At the r²SCAN level, Ge$_2$SeO$_3$ (No. 4) shows an E$_{mix}$ (ref. GeO$_2$ and GeSe$_2$, both P41212) of 49.07 meV per atom.

At the LAK level, Ge4Se5O3 (P1) (remark: doubtful: it includes the strain energy of another functional's geometry) shows an E$_{mix}$ (ref. GeO$_2$ and GeSe$_2$, both P41212) of 74.46 meV per atom.